Simulation summary

Within r2SCAN meta-GGA, the (11-20) surface of Al3NPAs in P3m1 (3.7 Å film) is found to have an ionization potential of 5.75 eV. Within DFT (PBEsol), neutral V_Cd in orthorhombic CdZnSiO4 in I212121 (calculated in a cell of 28 atoms) is found to have an average displacement of first-nearest-neighbor atoms away from the defect site of 0.018 Å and a maximum host-atom displacement of 0.158 Å. Within DFT-LDA, tetragonal ScInN2 in I41/amd is found to have a formation enthalpy of -1.16 eV per atom. Within r2SCAN meta-GGA, Sn substituting for Mg in Mg2Ag in I4/mmm (1 in 18) (remark: doubtful) is found to have a substitution energy of 0.42 eV. Within r2SCAN+rVV10, Mg_Y in M-type YTaO4 (1 out of 4) is found to have a cell spin magnetic moment of 1 μB and a largest on-site spin moment of 0.161 μB. Within RPBE, the (100) surface plane of tetragonal Ta2Se in P4/nmm (8.4 Å thick layer) is found to have a density of states N(E) averaged over approximately EF ± 0.2 eV of 0.944 states/eV per atom. tetragonal KNa3Se2 in P-4m2 was studied in DFT (PBE), where its density equals 2.474 g/cm³, its ⟨dNN⟩ equals 3.049 Å, its a equals 5.018 Å, its cell parameter along the c axis equals 7.093 Å, its average distance from K to its 4 nearest neighbors equals 3.150 Å and its average distance from Na to its 4 nearest neighbors equals 3.049 Å. Within r2SCAN+D3(BJ), a neutral Na-on-Bi antisite in NaBi in P4/mmm (32-atom cell, Bi-rich) (remark: doubtful: it includes the strain energy of another functional's geometry) is found to have a formation energy of 0.96 eV. Within PET-OMat-S (machine-learned potential), monoclinic Ge5Si7 in Cm is found to have a formation enthalpy of 0.02 eV per atom. Within DFT (PBEsol), the (110) surface of CoRu in P4/mmm (10.8 Å film) is found to have a density of states N(E) averaged over approximately EF ± 0.2 eV of 1.601 states/eV per atom, a spin polarisation in the vicinity of the Fermi level of -0.48 % and a largest on-site spin moment of 0.873 μB. Within DFT (PBE), Sb_In in NaCl-type InSe (1 out of 16) is found to have an a of 5.935 Å, a doped-site bond distance d_avg, averaged over the 6 nearest neighbours of 2.939 Å and a relative change in volume per atom of 0.762 %. Within rSCAN, the (110) surface plane of orthorhombic TiSnS4 in Imma (10.2 Å thick layer) (remark: doubtful: it includes the strain energy of another functional's geometry) is found to have a surface energy per unit area of 0.33 J m-2. Neutral V_Mn in Cu3Au-type MnPt3 (manganese-rich, 32 atoms/cell) was studied in DFT (PBE), where its formation energy equals 2.10 eV. Zn substituting for Ni in Ni in I4/mmm (under +1.5% of biaxial strain in the (001) plane, 6.25% Zn) was studied in DFT (PBE), where its density of states N(E) averaged over approximately EF ± 0.4 eV equals 1.482 states/eV per atom, its spin polarisation in the vicinity of the Fermi level equals -63.16 %, its cell spin magnetic moment equals 8.537 μB and its largest on-site spin moment equals 0.607 μB. Cs5KCl6 in C2/m was studied in DFT-LDA, where its incompressibility equals 25 GPa. The (100) surface plane of monoclinic AgCu2Sn2 in C2/m (7.7 Å thick layer) was studied in DFT (PBEsol), where its surface energy per unit area equals 0.74 J m-2.